First-principles data

Calculations on a surface C atom (bonded to 3 C, and to O of the adsorbate; 0.1 Å above the adsorbate-free surface's top heavy atom) beside intact adsorbed acetic acid on bare diamond(100) with an (2×1) reconstruction of symmetric dimers (adsorbed at an areal density of 0.99/nm²) with r2SCAN+rVV10 (remark: a lower magnetic state wasn't used; at best metastable, as a reacted form is lower) yield a shortest C–C bond length of 1.53 Å, a longest C–C bond of 1.56 Å and a bond length between surface C and adsorbate O of 1.43 Å.